amorphous Al2O3 with 7.2 F atoms/nm², surface Al atom (bonded to F and 3 O, and to F of the adsorbate; 3.5 Å below the adsorbate-free surface's top heavy atom) beside reacted MoF6 (turned into F6MoO (with O from the slab, on Al)), at a coverage of 0.90/nm² | PBEsol ΔSCF on r2SCAN+rVV10 geometries (remark: its lab check passed, but had no case like this; one small patch, and a learned potential made the glass; the surface is metastable, as it has a lower form; other products may be lower) | Al 2p3/2 binding energy shift relative to the substrate peak: 0.26 eV